DFT-HSE06 run on an O vacancy near the interface of SiO2 on 4H-SiC(11-20), 4.7 Å into the amorphous SiO2 from interface 2, at a site bonded to 2 Si (remark: one site in one model; this method missed its lab check) finished: Fermi contact coupling of 29Si at the atom carrying the most spin, charge state +1 = -1122.3 MHz
DFT-HSE06 run on Si dangling bond (backed by three N) near the interface of SiO2 on Si3N4, a-Si3N4 side of interface 1, d = 2.0 Å (remark: one site in one model; this method missed its lab check) finished: Fermi contact coupling of 29Si at the atom carrying the most spin, charge state 0 = -873.9 MHz
DFT-HSE06 run on Si vacancy with added 2 H near the interface of SiO2 on Si(001) (model 3), z = 3.4 Å into Si, with z = 0 at interface 1 (remark: one site in one model; this method missed its lab check) finished: Fermi contact coupling of 29Si at the atom carrying the most spin, charge state +1 = -190.7 MHz
DFT-HSE06 run on a-Al2O3/a-Si3N4 interface with a nearby nitrogen vacancy, 0.2 Å from interface 2 in a-Si3N4, coordinated by 2 Al and 2 Si (remark: one site in one model; this method missed its lab check) finished: Fermi contact coupling of 29Si at the atom carrying the most spin, charge state 0 = -571.7 MHz